{"compound": "hexagonal La2O3", "space_group": "P-3m1", "system": "Y on La's site next to interstitial O, charge -1, spin 1/2, about Cs symmetry, nucleus: La with 7 O at 2.28 to 2.77 Å, 4.65 Å from the atom with the most spin", "method": "HSE", "remark": "this charge is never the stable one; the isotropic part lacks core polarization", "¹³⁹La isotropic hyperfine coupling constant [MHz]": 11.7, "axial component T of the ¹³⁹La A-tensor (A∥ = a_iso + 2T) [MHz]": 1.39}